Computed values

Q: What does DFT-HSE06 give for O vacancy near the amorphous HfO<sub>2</sub>/amorphous In<sub>2</sub>O<sub>3</sub> interface (at a depth of 6.5 Å in amorphous In<sub>2</sub>O<sub>3</sub> from interface 2, 4-fold coordinated by In) (remark: one site in one model; one charge is only metastable; the glass itself may hold the carrier; not converged with the cell's size; a lower structure may be missing; this method missed its lab check)?
A: The Fermi level above the amorphous In<sub>2</sub>O<sub>3</sub> VBM at which charge states +2 and +1 have equal formation energy is 2.86 eV, the (+2/+1) charge transition level below the CBM of amorphous In<sub>2</sub>O<sub>3</sub> is -0.83 eV, the Fermi level above the amorphous HfO<sub>2</sub> VBM at which charge states +2 and +1 have equal formation energy is 2.96 eV, the (+2/+1) charge transition level below the CBM of amorphous HfO<sub>2</sub> is 2.59 eV, the Fermi level above the amorphous In<sub>2</sub>O<sub>3</sub> VBM at which charge states +2 and 0 have equal formation energy is 2.43 eV and the (+2/0) charge transition level below the CBM of amorphous In<sub>2</sub>O<sub>3</sub> is -0.40 eV.